Compound, Symmetry, System, Theory, Remark, Result
LaRu2GeN, Cmcm, -, PET-MAD-S 1.6 (machine-learned potential), -, polycrystalline shear modulus in the Voigt-Reuss-Hill approximation 59.15 GPa; polycrystalline Young's modulus (Hill) 157.3 GPa; isotropic Poisson ratio (VRH) 0.330; polycrystalline longitudinal sound velocity 5.142 km/s; polycrystalline shear wave velocity 2.591 km/s; Debye temperature derived from elastic moduli 342.4 K
RuAl12, Im-3, "(001)-oriented surface, 3.7 Å thick film", DFT-HSE06, doubtful: it includes the strain energy of another functional's geometry, surface energy σ 1.2 J m⁻²
HfTi6Sn4, R-3m, "neutral hafnium vacancy (V_Hf), supercell of 44 atoms", r²SCAN-L, -, average DOS within approximately ±0.4 eV of the Fermi level 1.100 states/eV per atom
MgAl4O7, C2/c, "neutral aluminum vacancy (V_Al) (site 1 of 2), 48-atom supercell, elemental reference states", DFT-HSE06, -, E_f 13.1 eV